Computed values

## 1L-SnS2/1L-WS2
r2SCAN+rVV10 with HSE06 band edges results
remark: this method failed a lab check: barrier for holes
band offset VBM(WS2) − VBM(SnS2): 1.52 eV

## bcc Li(100)/tetragonal Ta2Se(001), lattice match 2
r2SCAN+rVV10 results
ideal work of separation (W_sep): 0.820 J m-2
shortest nearest-neighbour distance across the interface: 2.48 Å
contact potential difference Φ(Li) − Φ(Ta2Se): -0.686 eV

## PtSeS on PtTeSe
r2SCAN+rVV10 results
areal binding energy: 15.5 meV/Å²
vdW gap width: 3.27 Å
interface dipole energy: 0.0809 eV

## interface of ZnxCd1−xSe (x = 0.875) with Hg0.125Zn0.625Mg0.25Se, (001) orientation, at the in-plane lattice constant of Zn0.875Cd0.125Se
HSE06 + spin-orbit coupling results
band offset CBM(Hg0.125Zn0.625Mg0.25Se) − CBM(Zn0.875Cd0.125Se): -0.178 eV
band offset VBM(Zn0.875Cd0.125Se) − VBM(Hg0.125Zn0.625Mg0.25Se): 0.0687 eV
calculated energy gap of Zn0.875Cd0.125Se: 2.14 eV
calculated energy gap of Hg0.125Zn0.625Mg0.25Se: 2.03 eV

## LuCoSn in Pnma
r2SCAN results
highest magnetic moment on any atom: 1.50 μB
saturation magnetic polarisation Js: 0.00 T
unsigned degree of spin polarisation at EF: 0.00 %
E(lowest non-FM order) − E(FM): -62 meV per magnetic atom

## cubic TbHg(100)/chalcopyrite MgGeAs2(001)
r2SCAN+rVV10 results
shortest nearest-neighbour distance across the interface: 2.73 Å
interface dipole potential: -1.01 eV

## R-3 Zn2SiO4(12-3-1) on R-3m Sb2Te3(0001), fit 2
r2SCAN+rVV10 with HSE06 band edges results
band offset VBM(Zn2SiO4) − VBM(Sb2Te3): -2.42 eV
band offset CBM(Zn2SiO4) − CBM(Sb2Te3): 2.22 eV

## P213 ZrOS(110) on P-4m2 InGaAs2(112) [zincblende (110)]
r2SCAN+rVV10 results
ideal work of separation (W_sep): 1.27 J m-2
shortest nearest-neighbour distance across the interface: 2.46 Å
interface dipole potential: -0.136 eV

## fcc Al(111)/ε-ZnO2H2(010)
r2SCAN+rVV10 results
remark: this method failed a lab check: work of separation
ideal work of separation (W_sep): 1.25 J m-2

## 1L-BiOCl/1L-GaTe
r2SCAN+rVV10 with HSE06 band edges results
band offset CBM(BiOCl) − CBM(GaTe): -1.16 eV

## C2/c LuNbO4(110) on Fm-3m CaTe(100)
r2SCAN+rVV10 results
ideal work of separation (W_sep): 0.915 J m-2
shortest nearest-neighbour distance across the interface: 2.32 Å
interface dipole potential: -1.28 eV

## cubic CoSi2(111)/hexagonal AlN(10-10), lattice match 2
r2SCAN+rVV10 results
remark: this method failed a lab check: work of separation
ideal work of separation (W_sep): 2.41 J m-2

## interface of AlSb with GaSb, (001) orientation, at the in-plane lattice constant of In0.875Ga0.125As
HSE06 + spin-orbit coupling results
band offset CBM(GaSb) − CBM(AlSb): -0.222 eV
band offset VBM(AlSb) − VBM(GaSb): -0.453 eV
calculated energy gap of AlSb: 1.33 eV
calculated energy gap of GaSb: 0.656 eV
experiment: the interface of GaSb with AlSb: conduction band offset = 0.487 eV (AlSb's edge is the higher, 300 K), valence band offset = 0.4 eV (in size, superlattice, photoemission)

## P63mc AlN(0001)B on P63/mmc MoTe2(0001), fit 2
r2SCAN+rVV10 results
ideal work of separation (W_sep): 0.844 J m-2
shortest nearest-neighbour distance across the interface: 2.67 Å
interface dipole potential: 0.0744 eV

## film of Ni(001) on rutile-type SnO2(100)
r2SCAN+rVV10 results
remark: this method failed a lab check: a work of adhesion's change between two substrates
separation work: 2.13 J m-2
Wad (capped at 2γ_metal): 2.13 J m-2
Young's contact angle: 106 degrees

## tetragonal TiAlN2(001) [rock salt (100)]/trigonal Ag2F(10-10)
r2SCAN+rVV10 results
ideal work of separation (W_sep): 2.64 J m-2
shortest nearest-neighbour distance across the interface: 1.73 Å
contact potential difference Φ(TiAlN2) − Φ(Ag2F): -2.39 eV

## hexagonal Zr(0001) on a monoclinic Cu2SiSe3(010) substrate
r2SCAN+rVV10 with HSE06 band edges results
remark: this method failed a lab check: a barrier's change between two metals on one substrate
φBn: 0.725 eV
φBp: 0.689 eV

## hexagonal TaSi2(10-10) on a tetragonal CaO2(001) substrate
r2SCAN+rVV10 with HSE06 band edges results
remark: this method failed a lab check: a barrier's change between two metals on one substrate
φBn: 0.876 eV
φBp: 4.23 eV

## Hf solute in Al at 600 K
r2SCAN results
volume increase per atom of solute in solid solution: 7.57 Å3

## Pm-3m ScAl3(110) on P21/m ZrS3(001)
r2SCAN+rVV10 results
shortest nearest-neighbour distance across the interface: 2.20 Å
interface dipole potential: -1.08 eV

## cubic TmAu(100)/orthorhombic TiSi(110), lattice match 2
r2SCAN+rVV10 results
ideal work of separation (W_sep): 2.63 J m-2
shortest nearest-neighbour distance across the interface: 2.68 Å
contact potential difference Φ(TmAu) − Φ(TiSi): -0.761 eV

## Fd-3m Si(111) on P-6m2 InSe(0001)
r2SCAN+rVV10 with HSE06 band edges results
band offset VBM(Si) − VBM(InSe): -0.617 eV
band offset CBM(Si) − CBM(InSe): -0.602 eV

## Sr2NiNbO6 in I4/m
r2SCAN results
volume: 12.0 Å³ per atom

## trigonal La2O2S(01-11)/cubic InSb(110)
r2SCAN+rVV10 results
ideal work of separation (W_sep): 0.339 J m-2
shortest nearest-neighbour distance across the interface: 2.23 Å
interface dipole potential: -0.708 eV